Sc4SbAs3 in Pm-3m by PET-OMAD-S (machine-learned potential) => bulk modulus B 80 GPa
Pt3CuCa2 in R-3m by PBEsol => bulk modulus B 132 GPa
ZrHfN2O in I4mm by MACE-MPA-0 (machine-learned potential) => bulk modulus B 128 GPa
Cu2Pt3 in P-3m1 by HSE06 => bulk modulus B 215 GPa
Sn2Cu2ScCa in P-3m1 by HSE06 => bulk modulus B 61 GPa
AgBO2 (silver metaborate) in C2/c by LDA => bulk modulus B 112 GPa
AgSiAs in R3m by PBEsol => bulk modulus B 62 GPa
Zn6S2Te3Se in Cm by PBEsol => bulk modulus B 59 GPa
AgNiHf in I4mm by PET-OMat-S (machine-learned potential) => bulk modulus B 132 GPa
BiAuLaNa in F-43m by PBEsol => bulk modulus B 51 GPa
InV2 in I4/mmm by PET-MAD-S 1.6 (machine-learned potential) => bulk modulus B 142 GPa
Ga5IrLa in P4/mmm by PBEsol => bulk modulus B 96 GPa